Crystal  Symmetry  Case  Functional  Remark  Result  observed
Pmmn Ag3Sn(100) on Fm-3m SrO(100)  -  -  r²SCAN+rVV10  this method failed a lab check: work of separation  work of separation 0.701 J/m²  -
zinc-blende ZnTe(100)/rhombohedral BaSiF6(11-20)  -  -  r²SCAN+rVV10 with HSE06 band edges  -  valence offset (film less substrate) 5.99 eV; conduction offset (film less substrate) -2.30 eV  -
HgxZn1−xTe (x = 0.5625)/MgSe interface (substrate: GaSb(001))  -  -  HSE06 + SOC  -  electron barrier from the first layer into the second 0.882 eV; hole barrier from the first layer into the second 1.94 eV; calculated first layer's gap 0.539 eV; calculated second layer's gap 3.36 eV  -
Re(0001) on W2C(111) (ζ-Fe2N structure)  -  -  r²SCAN+rVV10  -  work of separation 4.14 J/m²; work of adhesion (at most twice the metal's surface energy) 4.14 J/m²; contact angle 73.0 degrees; spacing 1.68 Å  -
In2Zn3Mg3N2S6  Pca21, No. 29  carriers: electrons  hybrid DFT (HSE06)  or more  electron mass in HSE06, in the heaviest direction 50 mₑ  -
Nb-W compound NbW9  R-3m, No. 166  (11-23) slab  DFT (r2SCAN)  -  work function 4.32 eV  -
rock-salt MgO(100)/cubic KMnF3(100) interface  -  -  r²SCAN+rVV10  -  work of separation 1.45 J/m²; shortest distance across 2.09 Å; interface dipole 0.0508 eV  -
I4/mmm Ca2ZnN2(001) on P2/c ScNbO4(010)  -  -  r²SCAN+rVV10 with HSE06 band edges  -  valence offset (film less substrate) 3.72 eV; conduction offset (film less substrate) 0.179 eV  -
hexagonal ScB2(10-11)/cubic ZnS(110) interface  -  -  r²SCAN+rVV10  -  shortest distance across 1.94 Å; interface dipole -0.806 eV  -
γ′-Cu3Al(100)/α-B6O(10-11) interface  -  -  r²SCAN+rVV10  -  shortest distance across 1.83 Å; interface dipole -0.490 eV  -
Pm-3m FeCo(110) on Fm-3m NaBr(100)  -  -  r²SCAN+rVV10  this method failed a lab check: work of separation  work of separation 0.527 J/m²  -
cubic CdF2(110)/chalcopyrite CaGeN2(001) interface, fit 2  -  -  r²SCAN+rVV10  -  work of separation 1.55 J/m²; shortest distance across 1.89 Å; interface dipole -0.555 eV  -
BN (boron nitride)  F-43m, No. 216  -  hybrid DFT (HSE06)  -  calculated band gap 5.79 eV  band gap 6.4 eV (zincblende, 300 K, indirect)
rhombohedral LiCoO2(0001)/monoclinic NiPS3(001) interface  -  -  r²SCAN+rVV10  -  work of separation 0.520 J/m²; shortest distance across 2.56 Å; interface dipole -2.11 eV  -
C15 ScNi2(111)/cubic CaO(100) interface, fit 2  -  -  r²SCAN+rVV10  this method failed a lab check: work of separation  work of separation 1.14 J/m²  -
hexagonal LaGa2(0001) on cubic LiCl(100)  -  -  r²SCAN+rVV10 with HSE06 band edges  this method failed a lab check: a barrier's change between two metals on one substrate  electron barrier 1.49 eV; hole barrier 6.40 eV  -